Calculated properties

When BaSi2 (orthorhombic) at ambient pressure is measured, the band gap is 1.3 eV (polycrystal, resistivity vs temperature). Within hybrid DFT (HSE06), BaSi2 (P4332) (at 1.5 GPa) is found to have a computed electronic band gap of 0.37 eV.
Pb2SnZr3O9 (P4/mmm) was studied in DFT (r2SCAN), where its average volume per atom equals 14.4 A^3/atom.
Within GFN1-xTB (tight binding), SnSi₄C₃Ge₂ (Imm2) is found to have a computed electronic band gap of 0.00 eV.
CoAg (P21/m) was studied in DFT (PBEsol), where its Co-site bond length averaged over the 12 nearest neighbours equals 2.705 Å.
CuNiSbS3 (P212121) was studied in DFT (r2SCAN), where its electron effective mass m* equals 0.57 m0.
Within DFT-LDA, ordered Ga₀.₂₅Al₀.₇₅As₀.₂₅Sb₀.₇₅ (P3m1) ((10-10) biaxial strain, ε = -1%) (remark: doubtful: the k-mesh, or the interpolation on it, may be too coarse) is found to have a DOS near E_F (about ±0.2 eV) of 0.036 states/eV per atom.
CoMnCl₃I (P1) was studied in PET-OMat-S (machine-learned potential) (remark: not the ground state), where its K_0 equals 5 GPa.
Within DFT (r2SCAN), MnVLaP₂ (I-4m2) (remark: doubtful) is found to have an average volume per atom of 18.3 A^3/atom.